DFT results

With rev-vdW-DF2, we obtain for GaSbSeS2 (Cmc2_1, no. 36) a formation energy from the elements of -0.44 eV/atom.
With r²SCAN+rVV10, we obtain for the (11-1) face of NaAgIn2Se4 (P2/c, no. 13) a surface energy σ of 0.57 J m⁻².
Calculations on ordered Mg0.25Cd0.75Se (P-43m, no. 215) with DFT (r2SCAN) yield a G-modulus of 16 GPa and an elastic modulus of 43 GPa.
Calculations on the (101) face of Mg3Sb2 (P2/m, no. 10) with DFT (r2SCAN) yield a surface energy σ of 0.45 J m⁻².
Calculations on the (011) surface of RbSr2BiO5 (Immm) with DFT (r2SCAN) yield an ionization potential of 3.91 eV.
Calculations on K2OsO2F4 (I4/mmm) with r²SCAN+rVV10 yield a calculated density of 4.54 g/cm^3, an energy above the lowest-energy combination of other phases of 42 meV atom⁻¹ and an E_coh per atom of 4.41 eV/atom.
With DFT (r2SCAN), we obtain for the (110) face of TiFeCo2 (Fm-3m, no. 225) a surface energy σ of 2.48 J m⁻².
Calculations on Ho3AsSeS (P6_3mc, no. 186) with r²SCAN+rVV10 (remark: 4f moments left out) yield a net magnetization of 0.00 μB per atom.
With DFT (r2SCAN), we obtain for the (100) face of Ta13Nb2 (P4_2/mnm, no. 136) a work function Φ of 3.93 eV.
With DFT (r2SCAN), we obtain for BaCaLa2O2F6 (P4mm) a direction-averaged CLTE at 300 K (full QHA with r2SCAN) of 19.0 ×10⁻⁶ K⁻¹, a proportion of the positive part of the thermal expansion coefficient α at 300 K cancelled by phonons with Grüneisen parameter γ < 0, from the r2SCAN functional of 0.00 % and a r2SCAN mismatch in average coefficient of linear thermal expansion at 300 K against a target of 17 × 10⁻⁶/K of 0.1 ×10⁻⁶ K⁻¹.
Calculations on MgSb2 (I4_122, no. 98) with r²SCANh yield a net magnetization of 0.00 μB per atom.
With DFT (r2SCAN), we obtain for NaAgAl3Si (P4/nmm, no. 129) a G-modulus of 32 GPa and an elastic modulus of 82 GPa.
With TASK, we obtain for SnO2 (Pnma) a calculated TASK lowest direct band gap minus fundamental band gap of 0.00 eV.
Calculations on the (100) surface of Hf2Zr2Os2PdPtSb4 (C2) with DFT (r2SCAN) yield a surface energy σ of 2.02 J m⁻².
Calculations on FeVO3 (R-3, no. 148) with r²SCAN+U yield a net magnetization of 0.60 μB per atom. Experiment gives FeVO3 (phase not stated) a saturation moment per atom of 0.03 μB (4.2 K, at 11 kG, weak net moment, vibrating coil magnetometer).
With DFT (r2SCAN), we obtain for Bi2TeS2 (Pnma, no. 62) a net magnetization of 0.00 μB per atom.
Calculations on ordered K1.5Li0.5MgGeO4 (Pca2_1, no. 29) with r²SCAN+rVV10 yield a B_0 of 57 GPa.
Calculations on TiW6Re3 (P4/mmm, no. 123) with DFT (PBEsol) yield a formation energy from the elements of -0.10 eV/atom.
With DFT (r2SCAN), we obtain for GaAl3As4 (R3m) a net magnetization of 0.00 μB per atom.
Calculations on Ag2Sn2Ge3P6 (I-42m, no. 121) (temperature: 300, bands: hse06, carriers: holes, doping: 19) with perturbation theory (r²SCAN) yield an optical dielectric constant (AMSET input) of 15.0.
Calculations on LaTiO2N (Ima2, no. 46) with r²SCAN, of the electrons alone, at long wavelengths yield a birefringence δ of 0.158 and a refractive index of 2.616.
With r²SCAN+rVV10, we obtain for CsNaY3(O2)F9 (Ama2, no. 40) a calculated density of 4.18 g/cm^3 and an E_coh per atom of 5.56 eV/atom.
With DFT (r2SCAN), we obtain for Cu2HgTiSe4 (P-42m, no. 111) a calculated density of 5.71 g/cm^3, an energy above the lowest-energy combination of other phases of -21 meV atom⁻¹ and an E_coh per atom of 3.54 eV/atom.
Calculations on the (105) face of Sc3AsSe2 (Immm, no. 71) with DFT (r2SCAN) yield a surface energy σ of 0.69 J m⁻².